First-principles data

single Ru adatom on Cu(100) with Pt in a quarter of its top layer
functional: r2SCAN+rVV10
remark: this method missed its lab check on metal adatoms; probably depends on the cell's size; the added element's arrangement is assumed; one such structure, met by chance
atomic adsorption energy with respect to the isolated atom, once incorporated into or reconstructing the surface: -4.681 eV